DFT results

Compound	Symmetry	System	Theory	Remark	Result
ZnNiPtAl	No. 119	-	LDA (VWN)	-	density of states within about 0.2 eV of the Fermi level 0.342 states/eV per atom; mean Fermi velocity 7.122 10⁵ m/s
SrAs2Se4	No. 1	-	optB88-vdW	-	hole mass (harmonic mean over directions) 0.853 m_e
Ni5Co	No. 65	on the lattice of CoCu5	PET-OMat-S (machine-learned potential)	without LO-TO splitting	highest zone-center phonon frequency 236 cm-1
Zn3STe2	No. 156	-	PET-OMat-S (machine-learned potential)	-	elastic constant C44 20.73 GPa; Poisson's ratio (Hill average) 0.288; longitudinal speed of sound in a polycrystal 3.965 km/s; transverse speed of sound in a polycrystal 2.165 km/s; elastic Debye temperature 241.6 K
AlBN2	No. 26	-3.6% biaxial strain in the (100) plane	optPBE-vdW	-	volume 7.8 Å³/atom
Bi4S3SeTe2	No. 160	-	r2SCAN+rVV10	-	mean electron effective mass 0.38 m_e
Rh3Co	Pm-3m	-	TPSS	-	volume 13.2 Å³/atom
ordered AlAs0.8Sb0.2	No. 119	+0.5% uniaxial strain along [001]	PET-OMat-S+D3(BJ) (machine-learned potential)	-	volume 24.0 Å³/atom
ZrScBa2O6	No. 12	on the lattice of Ba2YZrO6	r2SCAN	-	lowest optical phonon at the zone centre (negative if imaginary) 80.87 cm⁻¹
ordered NbGe0.75Sn0.25	No. 6	-	r2SCAN+SOC	-	formation energy 0.03 eV/atom
PbOsNbLi	No. 216	-	PBEsol	-	volume 16.2 Å³/atom
FeYSi	No. 129	-	optB88-vdW	-	density of states within about 0.2 eV of the Fermi level 0.916 states/eV per atom
In3SeS	P2/m	-	vdW-DF3-opt2	-	density of states within about 0.2 eV of the Fermi level 0.248 states/eV per atom
Nb2Mo4IrGa	Pm	-	HSE06	-	computed band gap 0.00 eV
Ni2LaSi2	No. 139	-	PBEsol+DMFT	-	largest lasting moment of a d shell in the paramagnet 0.082 μB; largest instantaneous moment of a d shell 0.998 μB; mass enhancement of the quasiparticles 1.207
stannite ZnAg2SiS4	-	-	vdW-DF2	-	lowest optical phonon at the zone centre (negative if imaginary) 42.31 cm⁻¹